DFT results

In$_4$Ti$_2$Sc (space group I4/mmm) was studied in r2SCAN, where its states at the Fermi level equals 0.56 per eV per atom.
Within r2SCAN+rVV10, Nb2Se3S (space group P3m1) is found to have a states at the Fermi level of 0.40 per eV per atom.
Within r2SCAN, HfNb2Ga2 (space group P4/mbm) is found to have a states at the Fermi level of 0.61 per eV per atom.
GaZn$_2$Ir$_4$Hf (space group P4/mmm) was studied in r2SCAN, where its states at the Fermi level equals 0.17 per eV per atom.
Within r2SCAN, CuCoZr (space group Cmcm) is found to have a states at the Fermi level of 0.73 per eV per atom.
Within r2SCAN, ZnAu$_2$Pt (space group P4/mmm) is found to have a states at the Fermi level of 0.17 per eV per atom.
Ru$_5$NiSc$_2$B$_2$ (space group P4/mbm) was studied in r2SCAN, where its states at the Fermi level equals 0.82 per eV per atom.
Within r2SCAN, SnFe$_3$Sc$_2$ (space group P6$_3$/mmc) is found to have a states at the Fermi level of 0.35 per eV per atom.
AuAg$_5$Ca$_6$ (space group Cmmm) was studied in r2SCAN, where its states at the Fermi level equals 0.80 per eV per atom.
BaNi2Cu (space group R3m) was studied in r2SCAN, where its states at the Fermi level equals 0.59 per eV per atom.
SrMg6Ag2 (space group P4/mmm) was studied in r2SCAN, where its states at the Fermi level equals 0.44 per eV per atom.
Within r2SCAN, Hf$_6$GaN$_3$ (space group P2$_1$/m) is found to have a states at the Fermi level of 0.44 per eV per atom.